At the r2SCAN+SOC level, the (100) surface of PtPdZn4 in C2/m (12.2 Å film) (remark: doubtful: it includes the strain energy of another functional's geometry) shows a surface energy of 1.0 J/m2. At the PBEsol level, a (10-10)-oriented Ta2PdAl3 surface in P63/mmc (film 8.9 angstroms in thickness) shows a surface energy of 2.3 J/m2. According to r2SCAN, a (010)-oriented CaAgGe2 surface in P21/m (film 4.2 angstroms in thickness) has a surface energy of 0.8 J/m2. At the PBEsol level, a (100)-oriented CaPt2GaSi surface in P4/nmm (film 4.1 angstroms in thickness) shows a surface energy of 1.2 J/m2. According to PBEsol, the (110) surface of protactinium tetrachloride (PaCl4) in I41/amd (film 11.7 angstroms in thickness) has a surface energy of 0.2 J/m2. According to r2SCAN, a (010)-oriented Sc6Cu5Zn surface in Cmmm (film 6.8 angstroms in thickness) has a surface energy of 1.4 J/m2. According to TM, a (11-20)-oriented TiPdGe surface in P63mc (film 8.4 angstroms in thickness) (remark: doubtful: it includes the strain energy of another functional's geometry) has a surface energy of 2.1 J/m2. At the r2SCAN level, a (110)-oriented CaPSe3 surface in P21/c (film 9.0 angstroms in thickness) (remark: doubtful: it includes the strain energy of another functional's geometry) shows a surface energy of 0.5 J/m2. According to PET-OMat-S (machine-learned potential), a (11-20)-oriented AgCu3 surface in R-3m (film 6.6 angstroms in thickness) has a surface energy of 1.2 J/m2. According to HSE06, the (10-10) surface of La2Fe3 in P-3m1 (7.0 Å film) (remark: doubtful: it includes the strain energy of another functional's geometry) has a surface energy of 1.2 J/m2. According to r2SCAN+SOC, a (110)-oriented Ge3C2 surface in Imm2 (film 4.9 angstroms in thickness) (remark: doubtful: it includes the strain energy of another functional's geometry) has a surface energy of 1.7 J/m2. At the PET-MAD-S 1.6 (machine-learned potential) level, a (010)-oriented NaLiTe surface in Pnma (film 9.1 angstroms in thickness) shows a surface energy of 0.4 J/m2. According to PBEsol, the (11-20) surface of PtPd5 in P-6m2 (4.1 Å film) has a surface energy of 2.0 J/m2. According to r2SCAN, a (001)-oriented Rh5In6 surface in Immm (film 13.6 angstroms in thickness) has a surface energy of 1.1 J/m2. At the HISS level, the (100) surface of Zn2TaN3 in Cmc21 (14.6 Å film) (remark: doubtful: it includes the strain energy of another functional's geometry) shows a surface energy of 1.1 J/m2. According to HSE06, a (001)-oriented Ta2WGe6 surface in C222 (film 6.7 angstroms in thickness) (remark: doubtful: it includes the strain energy of another functional's geometry) has a surface energy of 1.9 J/m2.